F at a subsurface interstitial site of the Si-terminated hexagonal-phase MoSi₂(10-11) surface (F coverage 5.6 atoms/nm² (4 per cell), most weakly bound atom at its most stable site 2.15–4.3 Å below the surface, the rest staying adsorbed) was studied in rev-vdW-DF2 (remark: metastable, as a structure with a displaced host atom lies lower), where its largest displacement of a host atom (in the cell, from all its F atoms together) equals 0.77 Å and its strain energy of the host lattice (in the cell, from all its F atoms together) equals 2.87 eV. the activated complex for phosphorus diffusion into the silicon-terminated (10-12) face of TaSi₂ (P at 1.0 at./nm², between its strongest binding sites 0 to 2.15 Å and 2.15 to 4.3 Å under the surface) was studied in rev-vdW-DF2 (remark: the saddle leads to a state with a displaced host atom), where its largest displacement of a host atom equals 0.87 Å and its strain energy of the host lattice equals 4.31 eV. atomic C on the ferromagnetic Ni(111) surface (2.1 C atoms per nm², energetically preferred site) was studied in rev-vdW-DF2, where its largest displacement of a host atom equals 0.09 Å and its strain energy of the host lattice equals 0.11 eV. Within rev-vdW-DF2, the transition state for diffusion of N into the W(110) surface (the most weakly bound atom of an adsorbed layer of 10.5 N atoms/nm² (6 per cell), with the others left on the surface, between its most stable site up to 2.15 Å deep and that 2.15 to 4.3 Å deep) is found to have a largest displacement of a host atom (in the cell, from all its N atoms together) of 0.35 Å and a strain energy of the host lattice (in the cell, from all its N atoms together) of 2.67 eV.